Computed values

Calculations on PdYGe (#216) with DFT-r2SCAN yield a density of states within about 0.2 eV of the Fermi level of 1.011 states/eV per atom and a mean Fermi velocity of 3.003 10⁵ m/s.
Calculations on a (010)-oriented surface of Al2AsN (#8) (film thickness 7.1 Å) with DFT (LDA) yield an ionization potential of 4.53 eV.
With DFT-PBEsol, we obtain for a (001)-oriented surface of PdSr2O3 (#71) (film thickness 19.1 Å) an ionization potential of 2.81 eV.
With PW91, we obtain for a neutral C vacancy (4-fold site) in Si3CGe2 (P3m1) (36-atom cell) a calculated gap between filled and empty levels of 0.000 eV.
With DFT-PBEsol, we obtain for a (010)-oriented surface of Pt5PdGe3 (#38) (film thickness 5.8 Å) a density of states within about 0.2 eV of the Fermi level of 0.530 states/eV per atom.
Calculations on W3NbS7Se (#156) with DFT-r2SCAN yield a density of states within about 0.4 eV of the Fermi level of 0.202 states/eV per atom.
Calculations on a (110)-oriented surface of AlCuCoTi (#99) (film thickness 5.9 Å) with DFT-PBE yield a work function of 4.22 eV.
With MACE-MPA-0 (machine-learned potential), we obtain for ErRuNiSi2 (I-4m2) a bulk modulus of 149 GPa.
Calculations on As substituting for Si (site 1 of 2) in IrPtSi2 (Pmn21) (1 in 16) with SevenNet-l3i5 (machine-learned potential) yield a substitution energy of 0.86 eV.
With DFT-PBEsol, we obtain for substitutional oxygen on the nitrogen site (next to 4 Ga) in AlGa2N2As (#156) (site fraction 1/8) a lattice constant a of 3.439 Å, a lattice constant c of 8.636 Å, a mean distance from the doped site to its 4 nearest neighbours of 2.109 Å and a change in volume per atom of 1.510 %.
Calculations on substitutional arsenic on the silicon site in Pd6GeSi2 (#157) (site fraction 1/6) with DFT-PBEsol yield a lattice constant a of 6.572 Å, a lattice constant c of 3.450 Å, a mean distance from the doped site to its 9 nearest neighbours of 2.646 Å and a change in volume per atom of 0.881 %.
Calculations on substitutional cadmium on the zinc site in InGaZnO4 (IGZO) (#160) (site fraction 1/7) with DFT (LDA) (remark: doubtful: it includes the strain energy of another functional's geometry) yield a substitution energy of 1.24 eV.